{"formula": "the gas-phase dissociation NbF2Cl3 → NbF2Cl2 + Cl", "xc": "r²SCAN-D4//ωB97X-D3(BJ)", "remark": "not checked against measurements", "bond dissociation energy at 0 K [eV]": 3.50}
{"formula": "reaction ZnF(NH2)(g) → ZnF(g) + NH2(g)", "xc": "r²SCAN-D4//ωB97X-D3(BJ)", "remark": "not checked against measurements", "bond dissociation energy at 0 K [eV]": 3.35}
{"formula": "gas-phase dissociation NHiPr → NiPr + H", "case": "parent molecule: isopropylaminyl radical", "xc": "r²SCAN-D4//ωB97X-D3(BJ)", "remark": "not checked against measurements", "bond dissociation energy at 0 K [eV]": 3.57}
{"formula": "the gas-phase dissociation GeH3Br → GeH3 + Br", "xc": "B2GP-PLYP-D3(BJ)//ωB97X-D3(BJ)", "remark": "not checked against measurements", "bond dissociation energy at 0 K [eV]": 3.50}
{"formula": "HfH + O channel of gas-phase Hf(O)H dissociation", "xc": "CCSD(T)//ωB97X-D3(BJ)", "remark": "not checked against measurements", "bond dissociation energy at 0 K [eV]": 7.73}
{"formula": "gas-phase dissociation MoO2Cl2(NHMe2) → MoO2Cl(NHMe2) + Cl", "xc": "PBE0-D3(BJ)//ωB97X-D3(BJ)", "remark": "not checked against measurements", "bond dissociation energy at 0 K [eV]": 3.34}
{"formula": "gas-phase dissociation AlH2(OiPr) → AlH(OiPr) + H", "xc": "B2GP-PLYP-D3(BJ)//ωB97X-D3(BJ)", "remark": "not checked against measurements", "bond dissociation energy at 0 K [eV]": 3.51}
{"formula": "gas-phase dissociation RhCp(C2Me2)(CO) → Rh(C2Me2)(CO) + Cp", "case": "C2Me2: 2-butyne", "xc": "r²SCAN-D4//ωB97X-D3(BJ)", "remark": "not checked against measurements", "bond dissociation energy at 0 K [eV]": 3.31}